yttrium oxyhydroxide [Pmn21, No. 31]
functional: DFT-r2SCAN
ρ_calc: 4.67 g cm⁻³
decomposition energy ΔE_d (compound minus competing phases): 35 meV atom⁻¹
energy of cohesion: 5.86 eV per atom